Calculated properties

interstitial-type O defect near the boundary of non-crystalline SiO2 on non-crystalline InGaZnO4, 1.2 Å into the amorphous InGaZnO4 from interface 1, bonded to 1 In + 1 O at charge +2, bonded to 2 Ga + 1 In at charge -2, Fermi level at the VBM of amorphous InGaZnO4, against O2 molecules / r²SCAN (remark: one site in one model; includes a wider rearrangement of the stack; not converged with the cell's size; not checked against measurements) / formation energy (charge +2) 0.45 eV